First-principles data

Task: estimate the MS0 result for Mg₄HfZr₃Rh₄Ga₄ in P4̄3m.
Answer: volume 16.8 Å³/atom

Task: estimate the r2SCAN+D3(BJ) result for Ti4N3 in I4/mmm.
Answer: volume 10.6 Å³/atom

Task: estimate the MACE-MPA-0 (machine-learned potential) result for BeZnTe2 in P3m1.
Answer: volume 26.3 Å³/atom

Q: What does r²SCAN give for MgCd₂ZnS₄ in R3m?
A: The volume is 23.2 Å³/atom.

Q: What does EAM (force field) give for Ag5Cu3 in R-3m?
A: The volume is 15.5 Å³/atom.

Task: estimate the PET-OMat-S (machine-learned potential) result for Sr₅MgIn₄ in P4/mmm (remark: doubtful: it relaxed to a cell whose proportions differ from the given one's by over 8%).
Answer: volume 34.4 Å³/atom

Task: estimate the PBEsol result for LaCe2Fe3Ge9 in Fmm2.
Answer: volume 17.9 Å³/atom

Task: estimate the HSE06+D3 result for As2Te2S in C2/m.
Answer: volume 26.2 Å³/atom

Q: What does HSE06 give for Sb2Te2SeS in P-1 (remark: doubtful: this method may have relaxed the cell to another structure than the given one)?
A: The volume is 32.4 Å³/atom.

Task: estimate the PET-MAD-S 1.6 (machine-learned potential) result for PdSnSe4 in P21/c (remark: doubtful: it relaxed to a cell whose proportions differ from the given one's by over 8%).
Answer: volume 24.2 Å³/atom

Task: estimate the rev-vdW-DF2 result for Ti4Mo2CoNi in I4/mmm.
Answer: volume 14.3 Å³/atom

Q: What does rVV10 give for Si₃GeS₈ in P1?
A: The volume is 23.5 Å³/atom.